DFT results

crystal & symmetry & case & method & remark & result & lab value \\
\hline
BiPb3Sb5Te12 & - & 2D slab & r2SCAN & - & electron affinity 4.3 eV & - \\
Al2C2Fe3Mo3 & P-4m2 & - & MACE-MPA-0 (machine-learned potential) & - & elastic stiffness coefficient c44 72.15 GPa; ν (Hill average) 0.323 & - \\
BaPbTi2O6 & I4mm & - & PBEsol & - & formation energy -2.8 eV/atom & - \\
CoAgSb2 & P-3m1 & (10-10) surface, 10.4 Å film & LDA & - & mean nearest-neighbour (NN) spacing 2.537 Å; distance between the top and bottom atomic planes of the slab 9.028 Å; smallest interatomic separation 2.457 Å & - \\
NiSi2 & Fm-3m & (110) surface, 3.8 Å film & PBE & - & work function φ 4.3 eV & NiSi2 (Fm-3m): work function = 5.03 eV \\
BaLiAgGeSe4 & I-4 & neutral Li vacancy, 32-atom cell, from the pure elements & PBE & doubtful: it includes the strain energy of another functional's geometry & E_form 2.2 eV & - \\
Ga5P4As & Cm & Ge substituting for Ga (site 2 of 5), 1 in 15 & PBE & doubtful: it includes the strain energy of another functional's geometry & energy of substitution 1.6 eV & - \\
BiSb5Se3Te6 & Cm & 2D slab, 1-layer & r²SCAN+rVV10 & - & mean nearest-neighbour (NN) spacing 2.978 Å; thickness excluding van der Waals radii 7.129 Å; lattice parameter a 4.199 Å; unit-cell edge length b 11.13 Å & - \\
Mo3W & P4/mmm & (110) face, film thickness 4.4 Å & EAM (force field) & - & γ_surf 2.3 J m⁻² & - \\
As2Se3 & C2/m & sheet, 3 layers & PBEsol+D3 & - & ionization potential (IP) 5.0 eV & - \\
GaInS2 & P-6m2 & neutral In vacancy, 32-atom cell, μi = μi(pure element) & r²SCAN+D3(BJ) & doubtful & E_form 3.4 eV & - \\
2H-molybdenum ditelluride & P6_3/mmc & - & rVV10 & - & reciprocal of the direction-averaged inverse hole effective mass 1.416 mₑ & - \\
4H hexagonal silver & - & Pt on a lattice site (site 2 of 2), on 1 of 36 sublattice sites & PBE & - & lattice parameter a 2.935 Å; unit-cell parameter c 9.546 Å; ⟨d⟩ from the doped site to its 12 NNs 2.913 Å; ΔV_atom/V_atom -0.420 % & - \\
O3-NaCoO2 & R-3m & (11-20) surface, 5.8 Å film & HSE06 & - & electron affinity 2.3 eV & - \\
erbium tantalate & I-4m2 & (100) face, film thickness 4.0 Å & PBEsol & - & electron affinity 5.6 eV & - \\
C2Nb4PS & P-6m2 & (11-20) face, film thickness 6.6 Å & PBE & - & mean nearest-neighbour (NN) spacing 2.233 Å; distance between the top and bottom atomic planes of the slab 5.719 Å; smallest interatomic separation 2.118 Å & - \\